## amorphous InGaZnO4 generated with a cooling rate of 270 K/ps, Zn atom (bonded to 4 O; to 5 O without the defect; 3.28 Å from the defect) at an O vacancy holding two H (charge +2; as one H on metal and a hydroxyl; the missing O was bonded to 1 In, 1 Ga and 2 Zn; nearest metals Ga at 1.8 Å, Zn at 2.1 Å, In at 2.3 Å, Zn at 2.5 Å and Zn at 3.3 Å)
HSE06 on r2SCAN geometries results
remark: such values missed their lab check; a learned potential made the glass
C_Q (e²qQ/h) of ⁶⁷Zn: 21.4 MHz

## amorphous In-Ga-Zn oxide (In:Ga:Zn = 1:1:2), Zn atom (bonded to 4 O; 2.46 Å from the defect) at an O vacancy holding two H (charge +2; as one H on metal and a hydroxyl; the missing O was bonded to 2 In and 2 Zn; nearest metals In at 2.0 Å, Zn at 2.5 Å, In at 2.8 Å, Zn at 3.1 Å and Zn at 3.5 Å)
LAK on r2SCAN geometries results
remark: such values missed their lab check; a learned potential made the glass; the sign means little, as η is near 1
C_Q (e²qQ/h) of ⁶⁷Zn: 23.9 MHz

## amorphous phase of In-Ga-Zn-O with 1:3:6 cation stoichiometry, Zn atom (bonded to 5 O; 2.58 Å from the defect) at an O vacancy (charge 0; the missing O was bonded to 1 Ga and 2 Zn; nearest metals Zn at 1.6 Å, Ga at 1.6 Å, Zn at 2.2 Å, Zn at 2.6 Å and Ga at 3.3 Å)
r2SCAN results
remark: such values missed their lab check; a learned potential made the glass
C_Q (e²qQ/h) of ⁶⁷Zn: 18.0 MHz
EFG asymmetry parameter η: 0.53

## amorphous phase of In-Ga-Zn-O with 1:1:4 cation stoichiometry, Zn atom (bonded to 4 O and 1 H; to 4 O without the defect; 1.73 Å from the defect) at interstitial H (charge -1; as H on metal; nearest metals Zn at 1.6 Å, Zn at 1.7 Å, Zn at 2.9 Å, Ga at 3.2 Å and In at 3.5 Å)
LAK on r2SCAN geometries results
remark: such values missed their lab check; a learned potential made the glass; usually not the lowest form at this charge; includes a lasting rearrangement of the glass
C_Q (e²qQ/h) of ⁶⁷Zn: 11.3 MHz

## amorphous indium zinc oxide with an atomic In:Zn ratio of 1:3, Zn atom (bonded to 4 O; 3.15 Å from the defect) at interstitial H (charge -1; as a hydroxyl; nearest metals Zn at 2.3 Å, Zn at 2.5 Å, Zn at 2.6 Å, In at 2.7 Å and Zn at 3.0 Å)
LAK on r2SCAN geometries results
remark: such values missed their lab check; a learned potential made the glass; it may ionize in a larger cell; metals trap two of the electrons, and in HSE06 such forms are almost never as stable as charge +1
C_Q (e²qQ/h) of ⁶⁷Zn: 15.3 MHz

## amorphous In-Ga-Zn oxide (In:Ga:Zn = 1:3:2), Zn atom (bonded to 4 O; 2.52 Å from the defect) at interstitial H (charge +1; as a hydroxyl; nearest metals Zn at 2.4 Å, Zn at 2.5 Å, Ga at 2.6 Å, Zn at 2.7 Å and In at 2.7 Å)
r2SCAN results
remark: such values missed their lab check; a learned potential made the glass
C_Q (e²qQ/h) of ⁶⁷Zn: 23.7 MHz
EFG asymmetry parameter η: 0.42